## AuAlCr4S8 in F-43m, no. 216
r2SCAN + spin-orbit coupling results
magnetic anisotropy constant: -0.052 MJ/m³
magnetic anisotropy energy: -0.021 meV per magnetic atom